First-principles data

According to HSE06+D3, C6H7NS3 in P21/m has a computed min. direct gap of 2.515 eV.